Simulation summary

[DFT (PBEsol)] Ta2WCo9 in R3m, ε_[0001] = +1.5%, uniaxial: electronic DOS in a window of about ±0.4 eV centered on the Fermi energy = 0.992 states/eV per atom, strain energy = 3.548 meV per atom, uniaxial tensile stress (negative in compression) = 6.700 GPa
[r2SCAN+rVV10] SnSiGe8C2 in Cm, (010) biaxial strain, ε = -1.6%: electronic DOS in a window of about ±0.4 eV centered on the Fermi energy = 0.078 states/eV per atom
[r2SCAN+rVV10] CrTiCN in Cm, (001) biaxial strain, ε = -1.5%: electronic DOS in a window of about ±0.4 eV centered on the Fermi energy = 0.170 states/eV per atom, maximum site-projected spin moment = 2.240 μB
[DFT-LDA] In2Ga3AlP6 in Cm, pressure: 6 GPa (remark: doubtful: the average over energy may be far from the value at the Fermi level itself, and can even change the other way): electronic DOS in a window of about ±0.4 eV centered on the Fermi energy = 0.283 states/eV per atom
[WC] LaPt2Zn in P63/mmc (remark: doubtful: the average over energy may be far from the value at the Fermi level itself, and can even change the other way): electronic DOS in a window of about ±0.4 eV centered on the Fermi energy = 0.459 states/eV per atom
[DFT-LDA] Al3Ti2N3O4 in I-4m2 (remark: doubtful): electronic DOS in a window of about ±0.4 eV centered on the Fermi energy = 0.330 states/eV per atom
[rVV10] In8WSSe6 in P3m1: electronic DOS in a window of about ±0.4 eV centered on the Fermi energy = 0.323 states/eV per atom
[DFT (PBE)] Si6C5Ge in Cm, at 12 GPa: electronic DOS in a window of about ±0.4 eV centered on the Fermi energy = 0.089 states/eV per atom
[DFT (PBEsol)] nickel monoantimonide in Cmcm: electronic DOS in a window of about ±0.4 eV centered on the Fermi energy = 0.521 states/eV per atom
[DFT (PBE)] MoTeO6 in Pmn2_1 (remark: doubtful): electronic DOS in a window of about ±0.4 eV centered on the Fermi energy = 0.188 states/eV per atom
[WC] Ti7NiSi8 in Cm: electronic DOS in a window of about ±0.4 eV centered on the Fermi energy = 0.517 states/eV per atom
[DFT (PBE)] Pt8In2Se in P4/mmm: electronic DOS in a window of about ±0.4 eV centered on the Fermi energy = 0.426 states/eV per atom